Calculated properties

compound & symmetry & functional & remark & energy of mixing from MgC2 and SrC2 in the C2/m structure [meV/atom] \\
\hline
Sr$_3$MgC$_8$ & #8 & BEEF-vdW & doubtful: it includes the strain energy of another functional's geometry & 39.48 \\
SrMgC4 & C2/m & RPA@r²SCAN & doubtful: the cell and its end members may not have kept one structure & -4.336 \\